Calculated properties

bond scission of adsorbed SiICH3 that gives SiCH3* and I* on molybdenum (110); harmonic transition-state theory on optB88-vdW//rev-vdW-DF2 (remark: the same calculation in rev-vdW-DF2 missed its lab check on barriers; no saddle, as the path falls straight to the products; a reactant or product has no intact minimum); 300 °C reverse rate constant per site at unit coverages, log10(k/s⁻¹): -8.9
MgO (magnesium oxide), Al<sub>Mg</sub>–V<sub>Mg</sub> complex, most stable configuration of each charge state; HSEsol (remark: the supercell may bias an open shell's anisotropy; not checked against measurements); lowest eigenvalue of the elastic dipole tensor in charge state 0 (positive for lattice expansion): -4.1 eV; second-largest principal component of the elastic dipole tensor for charge state 0 (positive if the defect expands the lattice): -3.6 eV; elastic dipole tensor, max. principal value (q = 0, > 0 for expansion): -1.6 eV
amorphous phase of TeO<sub>2</sub>, reaction Te-O + NH3 → Te-NH2 + H-O of one molecule with one Te-O bond, attack at the Te of one TeO4 unit, 1.99 Å bond taken as typical, leaving O shared by 2 Te with a bridging angle of 126°; rev-vdW-DF2 on r2SCAN+rVV10 geometries (remark: barely checked against measurements; a learned potential made the glass; probably about 0.2 eV too low, to judge by coupled cluster on molecules; a higher saddle may lie on the way); saddle-point energy (isolated molecule + pristine glass taken as zero): 1.17 eV; reaction barrier measured from the molecule's most stable state beside the bond: 1.44 eV
α-quartz GeO2 (P3121), F on O's site next to Y on Ge's site, charge -1, spin 1/2, about C1 symmetry, nucleus: F with 1 Y at 2.16 Å and 1 Ge at 2.17 Å, part of the defect, 2.17 Å from the atom with the most spin; HSE06 (remark: this charge is never the stable one; in a test radical the isotropic part was over 25% off the all-electron value); ¹⁹F principal hyperfine coupling constant (smallest in magnitude): 380 MHz; middle-magnitude ¹⁹F HFC tensor principal component: 384 MHz; principal value of A(¹⁹F) with the largest magnitude: 1024 MHz; core-polarization contribution to the isotropic ¹⁹F hyperfine constant: -142 MHz
amorphous Ga-Zn mixed oxide with a molar Ga-to-Zn ratio of 1:5, O atom (bonded to 1 Ga and 3 Zn at 1.83 to 2.07 Å), melt-quench model no. 3, without defects; r2SCAN with semicore states (remark: such values missed their lab check; a learned potential made the glass); ¹⁷O NMR quadrupolar coupling parameter C_Q: -2.76 MHz
HfZrO<sub>4</sub> (HZO) (Pc, monoclinic), C<sub>O</sub>–Ga<sub>Hf</sub> complex, polar orthorhombic phase, Hf and Zr in alternate (001) planes, charge 0, spin 1/2, on the O site with 2 Hf and 1 Zr at a mean 2.11 Å, about C1 symmetry, nucleus: Zr with 7 O at 2.08 to 2.24 Å, 3.1 Å from the atom with the most spin; HSE06 (remark: this charge is never the stable one; the isotropic part lacks core polarization); Zr-91 spin-dipolar hyperfine constant A<sub>dip</sub> (A∥ = A<sub>iso</sub> + 2A_dip): -1.76 MHz
gaseous Ga(NH2), name: amidogallium; binary-encounter-Bethe (BEB) theory on G0W0 levels//ωB97X-D3(BJ) (remark: not checked against measurements); electron-impact TICS at 70 eV: 6.43 Å²; electron-impact TICS at 100 eV: 6.25 Å²; electron-impact TICS at 200 eV: 5.13 Å²; electron-impact TICS at 500 eV: 3.24 Å²; electron-impact TICS at 1000 eV: 2.07 Å²
clean TiN(100) surface, ordered monolayer of the alkyne C12H5F17 (R-C≡CH → RCC* + ½ H2, R = 1H,1H,2H,2H-perfluorodecyl), surface density 3.74 molecules per nm², 2 in each cell; rev-vdW-DF2 (remark: this kind of calculation missed its lab check); molecular layer thickness, taken as the vertical distance from the uncoated surface's top atom to the layer's top atom, H not counted: 15.6 Å
(101) surface of α-cristobalite SiO<sub>2</sub> with 4.9 Q³ silanols per nm², reaction Y-O-H* + ZrCl4 → Y-O-ZrCl3* + HCl (next cycle's ligand exchange; following O-H* + YCp3 → O-Y(C5H5)2* + CpH and then O-Y(C5H5)2* + H2O → O-Y(C5H5)(OH)* + CpH and then O-Y(C5H5)(OH)* + H2O → O-Y(OH)2* + CpH; the grafted Y is bonded to three O and one OH of the surface), cell area 1.63 nm²; r2SCAN+rVV10 (remark: a surface group had already gained or lost an atom, unlike in the equation; the starting fragment isn't quite the equation's); TS bond length of the new H-Cl bond: 1.67 Å; TS bond length of the new Zr-O bond: 1.94 Å; TS bond length of the scissile O-H bond: 1.11 Å; TS bond length of the scissile Zr-Cl bond: 3.82 Å
the reactant complex of the gas-phase protolysis Zr(CH3O)3Cl + CH3OH → Zr(CH3O)4 + HCl, singlet; ωB97X-D3(BJ); entropy relative to the separated reactants at 298 K and 1 bar: -148.8 J/(mol K); Σq_Hirshfeld (atoms of reactant 1): -0.21 e
β-Si3N4(0001) with 6.0 NH2 and 6.0 NH per nm², reaction N-H* + [Cu(iPr-amd)]2 → N-Cu2(iPr-amd)* + HiPr-amd (first ligand exchange; iPr-amd = N,N'-diisopropylacetamidinato), 1.50 nm² cell; r2SCAN+rVV10; pre-reaction HOMO level of the slab relative to E<sub>vac</sub>: -4.24 eV; slab LUMO energy relative to vacuum before the reaction step: -0.54 eV; E<sub>HOMO</sub> − E<sub>vac</sub> of the slab after the reaction step with any gaseous product removed: -3.60 eV; lowest unoccupied orbital energy of the slab on the vacuum scale after the step, once any gaseous product has left: -0.63 eV
diamond cubic Si (Fd-3m), Se on Si's site next to Zn on Si's site, charge +1, spin 1/2, about Cs symmetry, nucleus: Se with 3 Si at 2.44 to 2.45 Å and 1 Zn at 2.62 Å, part of the defect, 3.99 Å from the atom with the most spin; HSE06 (remark: probably depends on the cell's size; the isotropic part lacks core polarization; in a test radical the isotropic part was over 25% off the all-electron value); principal ⁷⁷Se hyperfine coupling constant (smallest in magnitude): -9.00 MHz; principal ⁷⁷Se hyperfine coupling constant (second largest in magnitude): -17.0 MHz; largest-magnitude principal value of the ⁷⁷Se hyperfine tensor: -18.4 MHz
the aqueous cleavage of the In-O bond of In(OH)2(H2O)-OIn(OH)2(H2O) (a cluster model of In2O3) by HF with H3O⁺, 3 further explicit waters, etchant at 1 mol/L, its parts already together, a path on which the metal first binds the new group; r2SCAN-D4/SMD//B3LYP-D4 (remark: this method missed its lab check; the change with temperature is unreliable; a structure keeps a stray imaginary mode; the metal has fewer neighbors than in many solids, so may react far more easily than its film; the metal may hold too few waters; ωB97M-V's barriers on metals are below measured ones; forms with a further bridge, which can be much lower, were left out); log10(k<sub>Eyring</sub>/s⁻¹) per bond at 80 °C with 1 mol/L pre-associated etchant: 6.2
amorphous In-Ga oxide (In:Ga = 2:1), In atom (bonded to 5 O; 2.86 Å from the defect) at an O vacancy holding two H (charge +2; as one H on metal and a hydroxyl; the missing O was bonded to 2 In and 2 Ga; nearest metals Ga at 1.9 Å, In at 2.2 Å, In at 2.3 Å, Ga at 3.3 Å and Ga at 3.5 Å); HSE06 on r2SCAN geometries (remark: such values missed their lab check, which had only other elements; a learned potential made the glass); ¹¹⁵In nuclear quadrupole coupling constant (C_Q): -169 MHz
monoclinic (P21/c) ZrO2 with Se on 3.12% of the anion sites, stress-free, Zr32O62Se2 cell; LDA (remark: not checked against measurements); ⟨ε<sub>∞</sub>⟩: 5.70
gaseous In(NHtBu)2, name: bis(tert-butylamido)indium; ωB97M-V//ωB97X-D3(BJ) (remark: not checked against measurements); AEA: 1.97 eV
amorphous oxide with a metal composition of In:Ga:Zn = 4:1:1, O atom (bonded to 1 In and 1 Ga; to 2 In and 1 Ga without the defect; 3.92 Å from the defect) at interstitial H (charge -1; as a hydroxyl; nearest metals In at 2.6 Å, In at 2.7 Å, In at 2.7 Å, In at 3.0 Å and In at 3.1 Å); r²SCAN (remark: not checked against measurements; a learned potential made the glass; it may ionize in a larger cell; metals trap two of the electrons, and in HSE06 such forms are almost never as stable as charge +1; without the cell's charged background, about 0.2 eV higher per unit of positive charge; with the core hole its sign may differ); O 1s XPS binding energy shift (initial-state approximation) referenced to the mean of all O sites in the defect-free film: -0.89 eV; change in the atom's initial-state O 1s binding energy on introducing the defect: -0.45 eV
H-free amorphous silicon oxycarbide with 9 at.% C (Si<sub>42</sub>C<sub>10</sub>O<sub>64</sub> model), reaction Si-C + HCl → Si-Cl + H-C of one molecule with one Si-C bond, local environment of one typical 1.89 Å bond: 3 O and 1 C around the attacked Si, 4 Si around the leaving C, whose remaining bonds make 107°, 114° and 117° with that bond; r2SCAN on r2SCAN+rVV10 geometries (remark: not checked against measurements; the glass is a bond-switching model); energy of the pre-reaction complex relative to the gas-phase molecule and the bare glass: 1.26 eV
C on O's site near the interface of amorphous HfO2 on amorphous InGaZn4O7, 0.2 Å into the amorphous HfO2 from interface 1; HISS (remark: one site in one model; shallow levels aren't counted; includes a wider rearrangement of the stack; its depth differs with its charge); stable charge state at the VBM of amorphous InGaZn<sub>4</sub>O<sub>7</sub>: 6 e; stable charge state at the CBM of amorphous InGaZn<sub>4</sub>O<sub>7</sub>: 4 e
cubic scandium oxide (Ia-3, cubic), Al<sub>Sc</sub>–F<sub>O</sub> complex, most stable configuration of each charge state; HSE06 (remark: the supercell may bias an open shell's anisotropy; not checked against measurements); Fermi level above E<sub>V</sub> at which the stable charge state changes between +1 and 0, for a hydrostatic volume change of -1.5%: 5.371 eV; Fermi level above E<sub>V</sub> at which the stable charge state changes between +1 and 0, for a hydrostatic volume change of +1.5%: 5.332 eV; thermodynamic transition level +1/0 above the valence band edge for -2% biaxial strain on (001), in the most stable defect orientation: 5.338 eV; thermodynamic transition level (+1/0) relative to the valence band maximum, uniaxial stress along [110] giving -1% strain, energetically preferred orientation: 5.349 eV; thermodynamic transition level (+1/0) relative to the valence band maximum, uniaxial stress along [110] giving +1% strain, energetically preferred orientation: 5.334 eV
aqueous conversion of [Cu(C6H5O3)(H2O)4]⁺ (octahedral, doublet, ligand bound by 1 carbonyl O and 1 phenolic O) to [Cu(C6H5O3)(H2O)2]⁺ (square planar, doublet, ligand bound by 1 carbonyl O and 1 phenolic O), balanced by liquid water; ligand, in any protonation state: maltolate; LC-ωPBE-D3(BJ)/SMD//B3LYP-D4 with no outer waters (remark: not checked against measurements); standard Gibbs free energy change at 25 °C: -7.9 kJ/mol
Te-doped AlN (P63mc, 6.25% of N sites substituted, 3.0×10²¹ cm⁻³), periodic charge-neutral doping, pristine r2SCAN lattice constants, SOC not included; LAK on r2SCAN geometries (remark: not checked against measurements; the structure may be peculiar to so small a cell); calculated centroid of the second-lowest minority-spin impurity band in the band gap, measured from the valence band maximum: 0.86 eV; calculated energy of the bottom of the second-lowest minority-spin in-gap impurity band above the valence-band maximum: 0.16 eV; calculated second-lowest minority-spin in-gap impurity band, top above E<sub>VBM</sub>: 1.40 eV; occupation of the second minority-spin in-gap impurity band counted up from the lowest: 100 %; Te site projection of the second-lowest impurity band in the minority-spin gap: 46 %; percentage of the second-lowest-energy minority-spin dopant-induced gap band residing on atoms next to tellurium: 12 %
bare Co(0001) substrate, ordered monolayer of the carboxylic acid C8H8O2 (R-COOH → RCOO* + ½ H2, R = benzyl), surface density 3.81 molecules per nm², 2 in each cell; optB88-vdW on rev-vdW-DF2 geometries (remark: not checked against measurements; uncertain by about 0.2 μB); ΔM<sub>spin</sub> of the FM slab upon adsorption: -0.1 μB per molecule
InP(110) + 12.2 Cl/nm² (adsorbed on the bare surface), reaction 1/2 Cl2(g) → Cl(surface), 1.47 nm² supercell; r2SCAN+rVV10 (remark: this method missed its lab check on metals; a rebuilt layer, which a real surface needn't reach); mean energy of reaction for raising the coverage from 10.9 per nm² to this value: -1.66 eV
reaction SiHCl3* → SiCl3* + H* on Si-terminated tetragonal MoSi2(112) precovered with 3.6 (Cp) per nm², supercell area of 1.65 nm²; harmonic transition-state theory on rev-vdW-DF2 (remark: this method missed its lab check on clean surfaces' barriers; the barrier may be too high, as the path starts above the reactants' lowest state; the layer rearranges into a higher form than its reference, and a lower one may exist; the search may have missed a lower arrangement of the layer; the barrier may be too low, as DFT didn't follow the whole path; may be too fast, as any rise to the separated fragments isn't counted); lg(k<sub>fwd</sub>/s⁻¹) at 200 °C: -5.0; lg(k<sub>fwd</sub>/s⁻¹) at 300 °C: -1.9; lg(k<sub>fwd</sub>/s⁻¹) at 400 °C: 0.2; log10 of the reactive sticking probability at 300 °C, assuming no blocking by the layer: -15.4
P-3m1 hexagonal La<sub>2</sub>O<sub>3</sub> (01-11) film, free-standing, 6 cation layers, N-substituted ending, 1 replacements of 3 O by 2 N per face per 55 Å² cell, 2×1, hkl relative to a 3.9 Å × 3.9 Å × 6.1 Å cell; PBEsol on r2SCAN+rVV10 geometries (remark: not checked against measurements); surface energy per unit area (mean of both faces, relative to the crystal and free NH3 and H2O at 0 K): 2.66 J/m2; energy relative to the bulk hexagonal (P-3m1) phase and free NH3 and H2O at 0 K: 758.2 meV per cation; energy to replace 3 O of the bare film with 2 N, using NH<sub>3</sub> and producing H<sub>2</sub>O (negative if favored): 6.638 eV; absolute vacuum-level difference between the two surfaces: 0.00 eV
O-precovered Ru(0001) (0.25 ML, hcp sites, 2×2), N atom (bonded to 2 C and Si) of intact adsorbed SiH3(NEt2), surface concentration Γ = 0.99 nm⁻²; PBEsol ΔSCF on r2SCAN+rVV10 geometries (remark: not checked against measurements; at best metastable, as a reacted form is lower; the hole is probably overscreened in this small cell); core-level N 1s binding-energy shift (relative to N bonded to 2 C and Si in gaseous SiH3(NEt2), after adding the adsorbate-free surface's work function): -0.57 eV
five-coordinate site of CrF<sub>3</sub>(01-12), reaction Cr* + 3 F* + 3 Sn(acac)2(g) → Cr vacancy + Cr(acac)3(g) + 3 SnF(acac)(g) at a top Cr atom (originally bonded to 5 F), 1.27 nm² supercell; HSE06-D3(BJ)//r2SCAN+rVV10 (remark: r2SCAN+rVV10 missed its lab check on which materials etch; includes a rearrangement of the surface); energy of the overall reaction per atom removed: 2.94 eV
reaction HCOOH* → HCO* + OH* on Ir(111) precovered with 1.9 (MeCp) per nm², supercell area of 1.61 nm²; optB88-vdW//rev-vdW-DF2 (remark: not checked against measurements); reaction energy with each species adsorbed separately: -0.02 eV
WSe<sub>2</sub> (tungsten diselenide), W primary knock-on atom (PKA), 2H structure, 6-fold Se coordination, 150 atoms per simulation cell, 0 K, r2SCAN+rVV10 lattice, initial velocity ≈3° from [0001] and 48° from one of the atom's outgoing bond vectors, along a line missing the Se 4.9 Å ahead by 0.2 Å, single 17.2 eV recoil event; HSE06 on r2SCAN geometries (remark: not checked against measurements; run without spin, though a magnetic state lies lower); stored defect energy after relaxation: 8.95 eV
monolayer α-In<sub>2</sub>Se<sub>3</sub>-type Al<sub>2</sub>Se<sub>2</sub>Te whose planes run Se, Al, Te, Al, Se from the bottom, in a form with sixfold metals and the middle anion centred (AbCaB), on its own relaxed lattice; LDA (remark: not checked against measurements; the gap closes away from the polar form, so it's sensitive to the k-mesh); ΔE<sub>tot</sub> w.r.t. the polar polymorph: -130.75 meV per 5-atom cell
Pb-doped 4H-SiC (P6₃mc, 1.3×10²¹ cm⁻³, 2.78% of C sites substituted), ordered neutral h-site dopants, 4 Si neighbors, undoped-host lattice (r2SCAN), site sym. 3m, w/o SOC; r²SCAN (remark: not checked against measurements; another form is close in energy, and other methods may prefer it); ΔE<sub>C</sub> on doping, lowest sublevel of the split edge: -0.088 eV; spectral weight of the lowest sublevel of the split CBM: 77 %; E(2nd-lowest split CBM level, doped) − E<sub>CBM</sub>(undoped): 0.093 eV; unfolding weight of the second CBM sublevel in order of increasing energy: 12 %